Calculated properties

compound	space group	system	theory	result
Li4SeO5	C2/c	Nb substituting for Se, 1 in 4	r2SCAN meta-GGA	a-axis length 8.762 Å; unit-cell parameter b 5.772 Å; c 7.845 Å; average nearest-neighbor distance at the 5-coordinate dopant site 1.924 Å; change in average atomic volume 2.622 %
orthorhombic Cu2CdSiS2Se2	Fmm2, no. 42	substitutional chlorine on the selenium site, substituted fraction x = 1/8	r2SCAN meta-GGA	a-axis length 8.120 Å; unit-cell parameter b 7.924 Å; c 10.47 Å; average nearest-neighbor distance at the 4-coordinate dopant site 2.888 Å; change in average atomic volume 1.862 %